Simulation summary

1. Ru3IrO8 (R-3), O-site F (F(O)) (next to 3 Ru), 1/16 substitution: r2SCAN+SOC density of states within about 0.4 eV of the Fermi energy 0.501 states/eV per atom
2. Hg5SSe2Te2 (R3m), (11-20) surface, t_film = 4.4 Å: DFT (PBEsol) avg. NN distance rNN 2.597 angstrom, film thickness (nucleus to nucleus) 3.049 angstrom, minimum interatomic distance 2.456 angstrom
3. L12 AuAg3 (Pm-3m), (111) surface, t_film = 7.2 Å: PBE+D4 (remark: doubtful: it includes the strain energy of another functional's geometry) surface energy 1.32 J/m²
4. WMoS4 (C2/m), sheet, 1 layer: PBE0@PBE valence band maximum below the vacuum level 6.37 eV
5. WMoSi4 (Cmmm), (010) surface, t_film = 15.8 Å: WC electron work function 4.49 eV
6. Mn3Fe3Si2 (P-6m2): DFT (PBEsol) lattice constant a 4.958 angstrom, lattice parameter c 4.038 angstrom
7. AuCuSn2 (P-3m1): SevenNet-0 (machine-learned potential) (remark: without LO-TO splitting) ω_max(Γ) 168 cm⁻¹
8. Si2CGe (P3m1), (11-20) surface, 10.4 Å film: DFT (PBE) surface energy 0.07 J/m²
9. anatase hafnium dioxide, (001) surface, t_film = 13.1 Å: RPBE CBM depth below vacuum 2.07 eV; vs experimental value: HfO2 (phase not stated): electron affinity = 2.7 eV
10. eta2-AlCu (C2/m): DFT-LDA density of states within about 0.4 eV of the Fermi energy 0.191 states/eV per atom
11. Ga6P3Sb2As (C2), (100) surface, 18.4 Å film: HSE06@PBE calculated VBM–CBM gap 1.31 eV
12. GaAlNP (P3m1), (11-20) surface, 8.7 Å film: r2SCAN meta-GGA valence band maximum below the vacuum level 5.16 eV
13. NbPt2 (Immm), (010) surface, t_film = 9.9 Å: PET-OMAD-S (machine-learned potential) surface energy 2.83 J/m²
14. CdZnSeTe (R3m), (11-20) surface, t_film = 8.4 Å: DFT (PBE) CBM depth below vacuum 3.74 eV
15. NbMoAl10 (R-3): rVV10 density of states within about 0.4 eV of the Fermi energy 0.234 states/eV per atom
16. Ta2Ga3, (100) film, about 10 Å thick ({310} on the underlying cubic axes): DFT (PBEsol) electron work function 4.28 eV
17. Cs3HF2 (Immm), (001) surface, t_film = 12.8 Å: HSE06@PBE calculated VBM–CBM gap 3.27 eV
18. Ba2TiNbS6 (P-3m1): DFT-LDA (remark: without LO-TO splitting) ω_max(Γ) 395 cm⁻¹
19. W2MoSi6 (C222): DFT (PBE) (remark: doubtful) Hill-averaged shear modulus GH 148.9 GPa, modulus of elasticity (Hill average) 363.2 GPa, Hill-averaged Poisson ratio 0.220, longitudinal wave velocity of the polycrystalline aggregate 6.952 km s⁻¹, S-wave velocity of the polycrystalline material 4.166 km s⁻¹, Debye temperature (elastic) 574.9 K
20. Al4GeO8 (C2/m), (001) surface, 22.7 Å film: DFT (PBE) (remark: doubtful: it includes the strain energy of another functional's geometry) surface energy 1.69 J/m²
21. CsK2RbI2Br2 (I-4m2): DFT (PBE) incompressibility 10 GPa
22. NaGe3P3 (Pmc2_1), Na-site Ca (Ca(Na)), 1/4 substitution: DFT-LDA lattice constant a 3.669 angstrom, length of lattice vector b 8.041 angstrom, lattice parameter c 10.11 angstrom, average nearest-neighbor distance at the 6-coordinate dopant site 2.930 angstrom, relative variation of the volume per atom -0.390 %
23. NiAs-type vanadium phosphide (P6_3/mmc), (10-10) surface, t_film = 5.3 Å: DFT (PBE) electron work function 4.86 eV
24. HfZrO4 (I41/a), (110) surface, 7.1 Å film: DFT (PBEsol) CBM depth below vacuum 2.33 eV